r2SCAN+rVV10 run on rhombohedral Bi8 Hf7 Ir3 Lu1 Ni1 Rh4 (space group R3m) finished: formation energy per atom = -0.71 eV per atom
rev-vdW-DF2 run on rhombohedral Nb1 S2 (space group R-3m) finished: calculated density = 4.43 g/cm^3, decomposition energy ΔE_d (compound minus competing phases) = 46 meV/atom, D(E_F) = 0.61 per eV per atom; vs experiment: Nb1 S2 (rhombohedral, R3m): density 4.4 g/cm³ (298 K)
HSE run on CsNbO3 (space group R-3) finished: calculated electronic band gap = 5.29 eV
HSE06 with spin-orbit coupling run on cubic F3 Pb1 Tl1 (space group Pm-3m) finished: calculated electronic band gap = 1.87 eV
r²SCAN run on orthorhombic Cd3 Fe1 Se4 (space group Pmm2), (110) facet finished: surface energy σ = 0.59 J m-2
r²SCAN run on monoclinic B4 Co1 Cr1 V3 (space group Cm), spin-orbit: if heavy finished: minimum over directions of the phonon-limited resistivity ρ at room temperature (r2SCAN, with SOC correction if any) = 24.85 μΩ·cm, r2SCAN electrical resistivity anisotropy ratio (max/min, including any SOC correction) = 1.46, phonon-limited resistivity at 77 K from the Ziman formula (r2SCAN, including any spin-orbit correction) = 1.96 μΩ·cm, temperature coefficient of resistivity (TCR) due to electron-phonon scattering at room temperature = 0.448 % per K, Drude momentum relaxation time of electrons at room temperature in r2SCAN, with any spin-orbit coupling correction included = 17.5 fs, r²SCAN intraband plasma frequency with spin-orbit coupling correction, if any = 3.09 eV
the Boltzmann equation for a metal (on r2SCAN's electron-phonon coupling, with PBEsol's spin-orbit correction) run on Lu4SiSe3 (space group I4/mmm), spin-orbit: if heavy finished: r2SCAN electron-phonon resistivity at room temperature, SOC-corrected where applicable = 21.17 μΩ·cm, minimum over directions of the phonon-limited resistivity ρ at room temperature (r2SCAN, with SOC correction if any) = 18.70 μΩ·cm, r2SCAN electrical resistivity anisotropy ratio (max/min, including any SOC correction) = 1.54, electronic mean free path ℓ at room temperature from r²SCAN, with any spin–orbit coupling correction included = 8.9 nm, Drude transport lifetime τ_tr at room temperature = 10.9 fs, 300 K resistivity of 8-nm-wide square nanowires from r2SCAN, corrected for spin-orbit interaction where applicable = 31.4 μΩ·cm
HSE run on CaTaSbO6 (space group P312) finished: formation energy per atom = -2.46 eV per atom
r²SCAN run on monoclinic O7 Rb6 Sn2 (space group P2_1) finished: V/N = 22.7 Å3/atom
GGA-PBEsol run on orthorhombic C4 Cr5 N1 (space group Amm2), (102) facet, NSP calculation finished: surface energy σ = 3.83 J m-2
GGA-PBEsol run on Pr2AlGe4 (space group Pnma) finished: V/N = 21.4 Å3/atom
r2SCAN+U run on La4Ni3O8 (space group I4/mmm) finished: modulus of rigidity = 60 GPa, Young's modulus = 159 GPa